crystal & system & functional & remark & result \\
\hline
NH2/NH-terminated amorphous Si3N4 (4.3 NH2/nm², 4.3 NH/nm²) & reaction N-H* + HfCp2Cl2 → N-Hf(C5H5)2Cl* + HCl (HfCp2Cl2 = dichlorobis(cyclopentadienyl)hafnium), lateral cell area 1.16 nm², under 10 Pa of gas & transition-state theory on ωB97M-V//r2SCAN+rVV10 & r2SCAN+rVV10 missed its lab check on sticking probabilities; its edge-sharing tetrahedra may be unusually reactive; one patch of a glass that a learned potential made; the adsorbed and transition states count from slightly different forms of the surface; the slab has a lower form & E_a(from adsorbed state, 250 °C) in the Arrhenius rate law 0.96 eV; log10 of the rate constant from the adsorbed state in s⁻¹ at 250 °C 2.2 \\
LiF(100) & reaction Li* + NMe3(g) → Li(NMe3)* at a top Li atom (originally bonded to 5 F), 1.18 nm² cell & ωB97M-V//r2SCAN+rVV10 & not checked against measurements & ligand-uptake reaction energy -0.58 eV \\
MoNCl4(ads) on β-Mo2N(001) (Mo/N-term.) & - & r2SCAN+rVV10//rev-vdW-DF2 & the same calculation in rev-vdW-DF2 missed its lab check; some starts fell apart, so it may be short-lived & formation energy w.r.t. Mo(s) + HCl(g) + NH3(g) + H2(g) -6.40 eV \\
O(2×1)/Mo(110) with threefold-hollow adsorption at θ_O = 0.5 & F atom (bonded to 3 Mo of the surface; one of 2 alike) of reacted F2 (split into 2 × F (on Mo)), 0.89 nm⁻² coverage & r2SCAN ΔSCF on r2SCAN+rVV10 geometries & not checked against measurements; other products may be lower & F 1s binding energy plus the adsorbate-free surface's work function, minus the same level's binding energy for F bonded to F in gas-phase F2 -7.27 eV; initial-state part of the F 1s XPS chemical shift relative to fluorine bonded to one neighboring fluorine in F2 vapor (work function of the surface before adsorption added) -2.37 eV; final-state contribution to the F 1s core-level shift relative to F bonded to F in gas-phase F2 after adding the work function of the adsorbate-free surface -4.90 eV \\
polar Pca2₁ phase of ZrO2 with 6.25 cat.% La and 3.12 cat.% W & fully relaxed, one Zr29La2WO64 special quasirandom structure (SQS), single-domain, x_1 along the long axis and x_3 along P, with P referenced to fluorite & DFT (PBEsol) & not checked against measurements & stress-form piezoelectric constant (e33) -1.80 C/m2; stress-form piezoelectric constant (e31) -1.97 C/m2; stress-form piezoelectric constant (e32) -1.81 C/m2; stress-form piezoelectric constant (e15) -0.28 C/m2; stress-form piezoelectric constant (e24) 0.76 C/m2 \\
densified amorphous SiO2 network & one HCl molecule, in the ring of 7 Si and 7 O forming one cell's limiting constriction, whose centre lies 1.89 Å from the nearest atom of the undistorted network, shortest contact 1.53 Å for H···O & rev-vdW-DF2 on r2SCAN+rVV10 geometries & not checked against measurements; the glass is a bond-switching model; for the intact gas, which may also react with the glass & activation energy for permeation, from the gas phase to the top of the easiest path through the glass 2.48 eV; E_TS − E_min for diffusion (TS: highest point of the easiest path through the glass, min: lowest-energy site) 2.40 eV \\
reaction Rh(MeCp)(chd)* + O* → Rh(chd)* + cyclo[C(CH3)(O)CHCHCHCH]* on Rh(111) & chd: 1,3-cyclohexadiene & rev-vdW-DF2 & this method puts whole depositions too far uphill & reaction energy at infinite separation of the adsorbed species -1.17 eV \\
substitutional defect N_Se in an unsupported InSe sheet one monolayer thick & - & rev-vdW-DF2 & such values missed their lab check & (+/0) charge transition level above the VBM -0.19 eV; (+/0) charge transition level below the CBM 1.65 eV; (+1/0) charge transition level relative to the vacuum level -6.35 eV; (0/−) charge transition level above the VBM 0.97 eV; (0/−) charge transition level below the CBM 0.50 eV; (0/-1) charge transition level relative to the vacuum level -5.19 eV \\
CH2NH2 adsorbed on Si-terminated C54-TiSi2(111) & - & r2SCAN+rVV10//rev-vdW-DF2 & the same calculation in rev-vdW-DF2 missed its lab check & formation energy E_f with respect to gaseous CH4, NH3 and H2 0.75 eV \\
sapphire (Al2O3) & tungsten at the aluminum position, neutral charge state, spin moment 3 μ_B, defect density 1×10²⁰ cm⁻³ & HSE06 (partly with r2SCAN force constants) + T-matrix and Boltzmann transport & the same calculation in r2SCAN missed its lab check; leaves out scattering by the defect's spin or reorientation & average phonon-defect relaxation rate 1/τ at 2 THz, mass mismatch only 4.4 ns⁻¹; average phonon-defect relaxation rate 1/τ at 3 THz, mass mismatch only 73 ns⁻¹; average phonon-defect relaxation rate 1/τ at 4 THz, mass mismatch only 550 ns⁻¹; average phonon-defect relaxation rate 1/τ at 6 THz, mass mismatch only 83 ns⁻¹; average phonon-defect relaxation rate 1/τ at 8 THz, mass mismatch only 68 ns⁻¹; average phonon-defect relaxation rate 1/τ at 12 THz, mass mismatch only 42 ns⁻¹ \\
TiHCl adsorbed on N/Ti-terminated TiN(100) & - & r2SCAN+rVV10//rev-vdW-DF2 & the same calculation in rev-vdW-DF2 missed its lab check & formation energy using bulk titanium and the gas-phase HCl molecule as references -2.00 eV \\
diamond-cubic Ge & zinc interstitial & G₀W₀@r2SCAN + r2SCAN relaxation energies & an unsure finite-size correction; a lower state may be missing; spin-orbit coupling matters here, and is left out; not converged with the cell's size; not checked against measurements & (+/0) charge transition level above the VBM 0.50 eV \\
wurtzite AlN alloyed with Sc at 8.33% of the cation sites & (0001)-oriented film at +2% biaxial strain, single Al44Sc4N48 special quasirandom structure & DFT-LDA & not checked against measurements & a-axis length 3.188 Å; unit-cell edge c 4.868 Å \\
SiFCH3 adsorbed on the Ir (111) facet & - & rev-vdW-DF2 & this method missed its lab check & formation energy relative to CH4(g), SiH4(g), HF(g) and H2(g) -2.92 eV \\
H2S on the fully Si–CH3 terminated Si(111) surface & molecular adsorption, coverage 0.87 nm⁻² & RPA@PBEsol//r2SCAN+rVV10 & not checked against measurements & E_ad (negative values indicate attraction to the surface) -0.09 eV \\
yttrium–germanium co-doped tetragonal ZrO2 (P42/nmc), on 6.25% and 3.12% of cation sites respectively, with 1.56% of O sites vacant as compensation & zero stress, one Zr29Y2GeO63 special quasirandom structure (SQS) & DFT-LDA & the same calculation in r2SCAN+rVV10 missed its lab check & average clamped static dielectric constant 32.4; smallest principal static relative permittivity, strain-clamped 24.0; middle principal static relative permittivity at fixed strain 34.5; largest eigenvalue of the static dielectric tensor at fixed strain 38.7 \\
P interstitial at the Σ3 [1-10](111) symmetrical tilt boundary of bcc W & 30-site bicrystal, 4.5 Å wide at its narrowest, GBs every 14 Å, one P atom per 0.17 nm² of GB, strained along the GB normal at 0 K with lateral lattice constants fixed, ε = 0 at the pristine bicrystal length, positive = tensile & RPBE & not fully relaxed & normal traction at 15.75% strain 15.5 GPa; normal traction at 16.5% strain 16.3 GPa; normal traction at 18% strain 15.3 GPa \\
H-precovered 4H-SiC(0001) surface with bilayer steps, bare only where the reaction needs open sites & reaction H(g) + CH3* → CH2* + H2(g) (abstraction by a radical) at a surface C atom at a step's edge, with an H-terminated C neighbour, 2.62 nm² supercell & RPBE//r2SCAN+rVV10 & not checked against measurements & pre-reaction adsorption energy, negative when bound 0.08 eV; reaction energy after desorption of the gaseous product, relative to the separated reactants -0.53 eV; E(adsorbed products) − E(separated reactants), before desorption -0.52 eV; energy required to desorb the gaseous product -0.01 eV \\
gas-phase reaction Ru(C2H5)Cp(CO)2 + Si(O)(OSiH3)3 → Ru(CH3CH)Cp(CO)2 + Si(OH)(OSiH3)3 & second reactant: a molecular model of a non-bridging oxygen, which is an Si-O radical; surface modeled: silica & PW6B95-D3(BJ)//ωB97X-D3(BJ) & not checked against measurements & Δ_rH(298 K) -101.0 kJ mol⁻¹ \\
V_As centre in the near-interface region of Al2O3 on cation-terminated In0.5Ga0.5As(001) & cation-terminated In0.5Ga0.5As(001)/Al2O3, lower face, interface 2, 4.8 Å inside the In0.5Ga0.5As, 2 Ga + 2 In site coordination & HSE06 hybrid DFT & one site in one model & net spin magnetic moment in charge state +1 0.00 μ_B; R_min(In-In) across the vacancy (charge +1) 3.08 Å \\
Te-doped tetragonal HfO2 (P42/nmc) with 3.12% of the cation sites substituted & zero stress, one Hf31TeO64 special quasirandom structure (SQS) & r2SCAN meta-GGA & not checked against measurements; the tetragonal cell is distorted, and is tetragonal only on average; the cell is held, and may deform if free & ⟨ε_∞⟩ 4.78 \\
glassy InGaZnO4 & O atom (bonded to 1 In, 1 Ga and 2 Zn; 2.68 Å from the defect) at interstitial H (charge +1; as a hydroxyl; nearest metals Ga at 2.3 Å, Zn at 2.6 Å, In at 2.8 Å, In at 2.9 Å and In at 3.0 Å) & LAK on r2SCAN geometries & such values missed their lab check; a learned potential made the glass; includes a lasting rearrangement of the glass & nuclear quadrupole coupling constant C_Q of ¹⁷O 3.12 MHz \\
one Br atom on defective freestanding ML h-BN (single V_N) & the relaxed defect's two sides differ, and one is called the upper & HSE06-D3(BJ) on r2SCAN+rVV10 geometries & r2SCAN+rVV10 missed the one such barrier measured; the atom probably desorbs more easily than it passes; assumes that the spin changes freely; partly strain, at r2SCAN+rVV10's lattice constant & barrier to pass through the sheet from where it lands (from above) 6.57 eV; barrier to pass through the sheet from where it lands (from below) 6.57 eV \\
W-site Al in free-standing 2H-WSe2 single layer & - & dielectric-dependent range-separated hybrid r2SCAN & - & highest accessible stable charge state q 1 e; minimum stable charge state -2 e \\